1. CaIrSn (P4/nmm), +3% biaxial strain in (001), no Poisson relaxation: DFT-r2SCAN lowest optical phonon at the zone centre (negative if imaginary) 77.08 cm⁻¹
2. ZrGa2-type Al2Ti, under biaxial strain of -2% in the (100) plane: DFT-HSE06 lowest optical phonon at the zone centre (negative if imaginary) 222.3 cm⁻¹
3. AsInS4 (I-4): DFT-PBEsol lowest optical phonon at the zone centre (negative if imaginary) 68.65 cm⁻¹, mean electronic relative permittivity 6.360, long-wavelength refractive index (mean over directions) 2.522, birefringence (extraordinary less ordinary index) 0.088
4. Pt2S6W (C2/m): r2SCAN+rVV10 lowest optical phonon at the zone centre (negative if imaginary) -116.6 cm⁻¹
5. In7P6Sb (R3m), +3% shear strain between [1-100] and [11-20]: DFT-r2SCAN lowest optical phonon at the zone centre (negative if imaginary) 25.73 cm⁻¹
6. BCFe2 (Amm2): DFT-PBEsol lowest optical phonon at the zone centre (negative if imaginary) 244.2 cm⁻¹
7. cobalt(II) oxide (CoO) (P42/mmc): SevenNet-0 (machine-learned potential) lowest optical phonon at the zone centre (negative if imaginary) 98.34 cm⁻¹
8. fluorite-type purple plague, -1.5% biaxial strain in (111), no Poisson relaxation: PET-OMat-S (machine-learned potential) lowest optical phonon at the zone centre (negative if imaginary) 219.6 cm⁻¹
9. selenium tetrafluoride (SeF4) (P21): r2SCAN+D3(BJ) (remark: doubtful: it relaxed to a cell whose proportions differ from the given one's by over 8%) lowest optical phonon at the zone centre (negative if imaginary) 22.18 cm⁻¹
10. CaCsFH2 (P4/mmm): DFT-r2SCAN lowest optical phonon at the zone centre (negative if imaginary) 95.64 cm⁻¹, mean electronic relative permittivity 2.896, long-wavelength refractive index (mean over directions) 1.702, birefringence (extraordinary less ordinary index) -0.009
11. LaYTl2Te3S (Pm): DFT-PBEsol lowest optical phonon at the zone centre (negative if imaginary) 28.02 cm⁻¹
12. As2BaNa4 (R-3m): DFT-PBEsol lowest optical phonon at the zone centre (negative if imaginary) 63.27 cm⁻¹